Task: estimate the DFT-HSE06 result for Ru2Si (space group Fm-3m).
Answer: frequency of the lowest Γ-point optical mode (negative values denote imaginary frequencies) 185.1 cm-1

Q: What does vdW-DF3-opt2 give for the gold germanide Au₃Ge (space group Pm3̄m)?
A: The cell volume per atom is 18 Å³/atom.

Q: What does MACE-MPA-0 (machine-learned potential) give for the zirconium ruthenium silicide Zr₂RuSi₂ (space group Immm)?
A: The bulk modulus B is 164 GPa.

Q: What does r²SCAN+SOC give for HfRuNiSi2 (space group I-4m2)?
A: The calculated electronic band gap is 0.0 eV.

Task: estimate the DFT (LDA) result for the indium aluminum nitride InAl₅N₆ (space group P31m).
Answer: cell volume per atom 11 Å³/atom

Task: estimate the DFT-r2SCAN result for the Hf-Au-Zn compound HfAuZn₂ (space group F4̄3m) (in the unit cell of HfPdZn₂).
Answer: electron-phonon mass enhancement parameter λ 0.656 and electron mean free path λ (300 K) 4.606 nm

Task: estimate the PET-OMAD-S (machine-learned potential) result for the copper germanide Cu₃Ge (space group Pm3̄m).
Answer: Voigt–Reuss–Hill shear modulus 36.84 GPa, Young's modulus (Voigt–Reuss–Hill average) 100.5 GPa, second-order elastic constant C11 162.4 GPa, second-order elastic constant C12 102.6 GPa, second-order elastic constant C44 42.37 GPa and Poisson's ratio (Hill) 0.363

Q: What does SCAN+rVV10 give for Mg₆O₃SSe₂ (space group P1) (at 6 gigapascals)?
A: The calculated electronic band gap is 3.6 eV.

Task: estimate the LAK result for ordered Si₀.₅Ge₀.₁Sn₀.₄ (space group R3m).
Answer: cell volume per atom 27 Å³/atom

Q: What does DFT-r2SCAN give for AsO₄Ta (space group I4₁/a)?
A: The frequency of the lowest Γ-point optical mode (negative values denote imaginary frequencies) is -183.9 cm-1, the average high-frequency dielectric constant is 7.467, the isotropically averaged refractive index n(λ → ∞) is 2.733 and the double refraction (n_e − n_o) is -0.316.

Q: What does DFT-r2SCAN give for Ru2B (space group Pnnm)?
A: The formation energy per atom is 0.0 eV/atom.

Q: What does DFT (LDA) give for ordered CdS₀.₂₅Se₀.₇₅ (space group Pm) (+1.6% biaxial strain parallel to (001), zero out-of-plane strain)?
A: The E(ε) − E(0) is 4.819 meV atom⁻¹ and the average in-plane stress (tensile positive) is 1.992 GPa.

Task: estimate the HLE16 result for In2Ga2S3Se (space group R3m).
Answer: directionally averaged hole effective mass (harmonic mean) 0.778 m0

Task: estimate the r²SCANh result for ordered MgSe₀.₈Te₀.₂ (space group R3m).
Answer: calculated electronic band gap 2.6 eV

Q: What does DFT-r2SCAN give for Ga5Al2P3Sb4 (space group R3m) (at 6 GPa)?
A: The volumetric change is -7.569 %.

Task: estimate the DFT-HSE06 result for CGaMo₂ MAX phase (+2% biaxial strain parallel to (0001), zero out-of-plane strain).
Answer: frequency of the lowest Γ-point optical mode (negative values denote imaginary frequencies) 77.21 cm-1

Task: estimate the AM05 result for the Ti-Ta-Al compound TiTa₂Al₄ (space group I4/mmm) (remark: doubtful: the average over energy may be far from the value at the Fermi level itself, and can even change the other way).
Answer: average DOS within approximately ±0.2 eV of the Fermi level 0.394 states/eV per atom

Q: What does MACE-MPA-0 (machine-learned potential) give for the platinum selenide Pt₃Se₂ (space group R32)?
A: The formation energy per atom is -0.1 eV/atom.

Task: estimate the optB88-vdW result for the lithium yttrium rhodium antimonide LiYRhSb (space group F4̄3m) (remark: without LO-TO splitting).
Answer: maximum zone-center phonon frequency (no LO-TO splitting) 318 cm-1

Task: estimate the DFT-r2SCAN result for TaSbV2O10 (space group Amm2).
Answer: formation energy per atom -2.2 eV/atom

Task: estimate the DFT-PBEsol result for OsSi4As4 (space group P1).
Answer: cell volume per atom 19 Å³/atom

Task: estimate the DFT-r2SCAN result for CuGaSeTe (space group Cc).
Answer: formation energy per atom -0.5 eV/atom

Q: What does LAK give for the Mo-Nb-Al compound MoNbAl₆ (space group Cmmm)?
A: The formation energy per atom is -0.4 eV/atom.

Q: What does DFT-HSE06 give for the manganese germanide Mn₂Ge (space group P6₃/mmc) (ε_biax = +1% in the (0001) plane)?
A: The calculated electronic band gap is 0.0 eV.